{"compound": "ScTiSbO6", "space_group": "P-31c, No. 163", "method": "DFT-r2SCAN", "m_n* parallel to the (001) plane [mₑ]": 1.4, "electron m* (∥ c) [mₑ]": 3.5}
{"compound": "KGd2CuSe4", "space_group": "Cmcm, No. 63", "system": "gadolinium-155 Mössbauer spectra", "method": "r²SCAN+rVV10", "Gd isomer shift relative to the SmPd3 source [mm/s]": 0.55, "signed quadrupole coupling constant (QCC) of Gd [mm/s]": 0.62, "Gd-site V_zz [×10²¹ V/m²]": 1.40, "electric field gradient asymmetry η at the gadolinium nucleus": 0.19}
{"compound": "Cu2Zn8Ga", "space_group": "C2/m", "method": "DFT-r2SCAN", "DOS(E_F) [per eV per atom]": 0.19}
{"compound": "Ni6Cu5Sb", "space_group": "P2/m, No. 10", "method": "DFT-r2SCAN", "Re ε_r at 633 nm wavelength": -7.9, "imaginary part of the dielectric constant at a wavelength of 633 nm": 18}
{"compound": "Ba3FeRhO6", "space_group": "R-3c", "method": "r²SCAN+U", "formation energy per atom [eV atom⁻¹]": -2.33}
{"compound": "Sr2ZnO2BrCl", "space_group": "I4mm", "method": "DFT-r2SCAN", "m_n* parallel to the (001) plane [mₑ]": 0.33, "electron m* (∥ c) [mₑ]": 0.70}
{"compound": "Li2SnTeO6", "space_group": "Pnn2, No. 34", "method": "DFT-r2SCAN", "Te 5p PDOS per atom integrated over occupied states": 1.3, "occupied Te 5p band centre relative to the VBM [eV]": -5.14, "O 2p PDOS per atom integrated over occupied states": 5.1, "occupied O 2p band centre relative to the VBM [eV]": -2.27}
{"compound": "Cs2InCrF6", "space_group": "Fm-3m, No. 225", "method": "r²SCAN+U", "Cr 3d PDOS per atom integrated over occupied states": 3.9, "occupied Cr 3d band centre relative to the VBM [eV]": -2.28, "F 2p PDOS per atom integrated over occupied states": 5.7, "occupied F 2p band centre relative to the VBM [eV]": -3.85}
{"compound": "AgBiCr2O8", "space_group": "I-4, No. 82", "method": "DFT-r2SCAN", "Cr 3d PDOS per atom integrated over occupied states": 3.9, "occupied Cr 3d band centre relative to the VBM [eV]": -4.37, "O 2p PDOS per atom integrated over occupied states": 4.7, "occupied O 2p band centre relative to the VBM [eV]": -3.04}
{"compound": "C6H9GdO9", "space_group": "P21, No. 4", "method": "r²SCAN+rVV10", "hull distance [meV per atom]": 134, "cohesive energy per atom [eV atom⁻¹]": 5.01, "density [g/cm^3]": 2.70}
{"compound": "Sr3Ni", "space_group": "Cmcm, No. 63", "method": "r²SCAN+rVV10", "volume-normalized absorption cross section of a small nanosphere in water (400–700 nm) [μm²/μm³]": 38, "volume-normalized absorption cross section of a small nanosphere in water (700–1350 nm) [μm²/μm³]": 7.3}
{"compound": "Sr2Au3Ga2", "space_group": "Cmcm, No. 63", "method": "DFT-r2SCAN", "imaginary part of the interband dielectric function at 0.5 eV": 81, "imaginary part of the interband dielectric function at 0.75 eV": 44, "imaginary part of the interband dielectric function at 1 eV": 34, "imaginary part of the interband dielectric function at 1.25 eV": 26, "imaginary part of the interband dielectric function at 1.5 eV": 18, "imaginary part of the interband dielectric function at 2 eV": 12}
{"compound": "Fr2HgF4", "space_group": "I4/mmm, No. 139", "method": "DFT-r2SCAN", "formation energy per atom [eV atom⁻¹]": -2.36}
{"compound": "PdCu6Zn2", "space_group": "Immm, No. 71", "method": "DFT-r2SCAN", "average volume per atom [Å3/atom]": 12.3}
{"compound": "BiCo(PO4)2", "space_group": "P-3m1, No. 164", "method": "DFT-HSE06", "calculated direct band gap [eV]": 2.33, "calculated energy gap including spin-orbit interaction [eV]": 2.21}
{"compound": "Li5CeTe4", "space_group": "Immm, No. 71", "method": "r²SCAN+rVV10", "average partial charge on lithium by Bader partitioning [e]": 0.88, "average partial charge on cerium by Bader partitioning [e]": 1.68, "average partial charge on tellurium by Bader partitioning [e]": -1.52}
{"compound": "Na3ErY2S6", "space_group": "C2/m, No. 12", "method": "DFT-r2SCAN", "average atomic basin volume of sodium from Bader analysis [Å³]": 9.3, "average atomic basin volume of erbium from Bader analysis [Å³]": 14.7, "average atomic basin volume of yttrium from Bader analysis [Å³]": 14.3, "average atomic basin volume of sulfur from Bader analysis [Å³]": 33.1}
{"compound": "CsNpO2(CO3)", "space_group": "P63/mmc, No. 194", "method": "r²SCAN+U", "distance between the nearest carbon and oxygen atoms [Å]": 1.28, "distance between the nearest neptunium and oxygen atoms [Å]": 1.82, "distance between the nearest cesium and oxygen atoms [Å]": 3.20}
{"compound": "strontium magnesium fluoride", "space_group": "Cmcm, No. 63", "method": "DFT-HSE06", "calculated direct band gap [eV]": 8.77, "calculated energy gap including spin-orbit interaction [eV]": 8.69}
{"compound": "yttrium fluoride", "space_group": "P-3c1, No. 165", "method": "r²SCAN+SOC", "r2SCAN-calculated gap including spin-orbit effects [eV]": 8.44}
{"compound": "TiVMnFe", "space_group": "P4mm, No. 99", "method": "DFT-r2SCAN", "formation energy per atom [eV atom⁻¹]": -0.17}
{"compound": "C14H8Cl2", "space_group": "P-1, No. 2", "method": "r²SCAN+rVV10 shifted to the HSE06 gap", "refractive index at 589 nm for light polarized at 25° to a": 1.75, "index of refraction at 49° to the b-axis for a wavelength of 589 nm": 2.45, "refractive index n for 589 nm light polarised at 40° to the c axis": 2.61}
{"compound": "BaLaAgS3", "space_group": "C2/m", "method": "r²SCAN+rVV10", "Ag-site V_zz [×10²¹ V/m²]": -5.19, "electric field gradient asymmetry η at the silver nucleus": 0.41, "Ba-site V_zz [×10²¹ V/m²]": 4.13, "electric field gradient asymmetry η at the barium nucleus": 0.80, "magnitude of the Ba quadrupole coupling constant [MHz]": 23.6, "highest Ba NQR frequency [MHz]": 13.0}
{"compound": "YRu2Ga3", "space_group": "Cmcm, No. 63", "method": "DFT-r2SCAN", "free-carrier plasma frequency [eV]": 3.70, "rms electron group velocity at E_F [×10⁵ m/s]": 4.06, "product of resistivity and mean free path [×10⁻¹⁶ Ω m²]": 15.9, "min. plasma freq. [eV]": 3.06, "highest plasma frequency ω_p in any direction [eV]": 4.33, "resistivity × MFP along the best axis [×10⁻¹⁶ Ω m²]": 11.4}